1. SrAg2S2 (I41/amd), light: 405, lifetime: 1, gap: HSE06, bands: semilocal: a photovoltaic cell's simulation (drift-diffusion, with HSE06's gap and AMSET on r2SCAN's bands) laser power converter efficiency at a wavelength of 405 nm 56.1 %, open-circuit voltage under 405 nm laser illumination 2.47 V, Jsc/Pin (405 nm laser) 301 mA/W, fill factor under 405 nm laser illumination 76 %
2. TlPbOI (C2/m), light: 405, lifetime: 1, gap: HSE06, bands: semilocal: a photovoltaic cell's simulation (drift-diffusion, with HSE06's gap and AMSET on r2SCAN's bands) laser power converter efficiency at a wavelength of 405 nm 48.7 %, open-circuit voltage under 405 nm laser illumination 2.00 V, Jsc/Pin (405 nm laser) 293 mA/W, fill factor under 405 nm laser illumination 83 %
3. tetragonal Au2 Ra1 S2 (No. 141), light: 405, lifetime: 1, gap: HSE06, bands: semilocal: a photovoltaic cell's simulation (drift-diffusion, with HSE06's gap and AMSET on r2SCAN's bands) laser power converter efficiency at a wavelength of 405 nm 53.6 %, open-circuit voltage under 405 nm laser illumination 2.13 V, Jsc/Pin (405 nm laser) 312 mA/W, fill factor under 405 nm laser illumination 81 %
4. orthorhombic Bi1 O4 Pb2 Tl1 (No. 31), light: 405, lifetime: 1, gap: HSE06, bands: semilocal: a photovoltaic cell's simulation (drift-diffusion, with HSE06's gap and AMSET on r2SCAN's bands) laser power converter efficiency at a wavelength of 405 nm 57.4 %, open-circuit voltage under 405 nm laser illumination 2.16 V, Jsc/Pin (405 nm laser) 318 mA/W, fill factor under 405 nm laser illumination 83 %
5. orthorhombic Ba2 O1 Se1 (No. 59), light: 405, lifetime: 1, gap: HSE06, bands: semilocal: a photovoltaic cell's simulation (drift-diffusion, with HSE06's gap and AMSET on r2SCAN's bands) laser power converter efficiency at a wavelength of 405 nm 47.1 %, open-circuit voltage under 405 nm laser illumination 2.33 V, Jsc/Pin (405 nm laser) 283 mA/W, fill factor under 405 nm laser illumination 71 %
6. tetragonal ordered ZnSe₀.₅S₀.₅ (No. 112): a photovoltaic cell's simulation (drift-diffusion, with HSE06's gap and AMSET on r2SCAN's bands) laser power converter efficiency at a wavelength of 405 nm 65.8 %, fill factor under 405 nm laser illumination 87 %, Jsc/Pin (405 nm laser) 324 mA/W, open-circuit voltage under 405 nm laser illumination 2.32 V